Simulation summary

DFT-PBE gives the (100) surface of LaCu2Ge2 (space group I4/mmm) (4.2 Å film) (remark: doubtful) a density of states within about 0.2 eV of the Fermi level of 0.355 states/eV per atom.

DFT-PBE gives the (100) surface plane of tungsten vanadium oxide (WVO4) (space group Cmmm, #65) (6.6 Å thick layer) a density of states within about 0.2 eV of the Fermi level of 0.292 states/eV per atom, a spin polarisation near the Fermi level of 47.00 % and a largest spin moment on one atom of 0.998 μB.

DFT-PBE predicts that the (010) surface plane of calcium silver silicide (Ca2AgSi) (space group Amm2, #38) (3.9 Å thick layer) has a density of states within about 0.2 eV of the Fermi level of 0.709 states/eV per atom.

DFT-r2SCAN gives the (001) surface plane of NaCl-type ThSb (12.6 Å thick layer) a density of states within about 0.2 eV of the Fermi level of 0.752 states/eV per atom.

DFT-PBEsol predicts that the (11-20) surface plane of titanium mercury lead carbide (Ti4HgPbC2) (space group P-6m2, #187) (4.7 Å thick layer) has a density of states within about 0.2 eV of the Fermi level of 0.738 states/eV per atom.

DFT-PBE predicts that the (110) surface plane of Fe-Co-Ag compound Fe2CoAg (space group Pmmm, #47) (8.6 Å thick layer) has a density of states within about 0.2 eV of the Fermi level of 1.031 states/eV per atom, a spin polarisation near the Fermi level of -70.53 % and a largest spin moment on one atom of 2.770 μB.

optB86b-vdW gives the (001) surface plane of cubic PdSe2 (9.4 Å thick layer) a density of states within about 0.2 eV of the Fermi level of 0.421 states/eV per atom.

DFT (LDA) gives the (001) surface plane of Mn (space group P4132, #213) (4.4 Å thick layer) (remark: doubtful) a density of states within about 0.2 eV of the Fermi level of 1.540 states/eV per atom.

r2SCAN+rVV10 predicts that the (001) surface plane of rock-salt ZrC (14.0 Å thick layer) has a density of states within about 0.2 eV of the Fermi level of 0.148 states/eV per atom.

DFT-PBEsol predicts that the (001) surface plane of hafnium tantalum carbide (HfTa2C3) (space group I4/mmm, #139) (20.2 Å thick layer) has a density of states within about 0.2 eV of the Fermi level of 0.328 states/eV per atom.

AM05 predicts that the (10-10) surface plane of AlZr2N MAX phase (8.4 Å thick layer) has a density of states within about 0.2 eV of the Fermi level of 0.681 states/eV per atom.

DFT-PBEsol predicts that the (001) surface plane of Co-Ir compound CoIr2 (space group C2/c, #15) (10.8 Å thick layer) has a density of states within about 0.2 eV of the Fermi level of 1.317 states/eV per atom, a spin polarisation near the Fermi level of -18.32 % and a largest spin moment on one atom of 1.450 μB.